Computed values

When the [MgCl(H2O)5]⁺ cation in water (singlet with an octahedral ligand arrangement) is calculated with B3LYP-D4/C-PCM with 12 explicit outer waters, the mean Mg–Cl bond distance is 2.549 Å, the mean Mg–O(water) bond distance is 2.092 Å, the nHB donated to outer-shell waters is 8 and the nHB accepted from outer-shell waters is 3.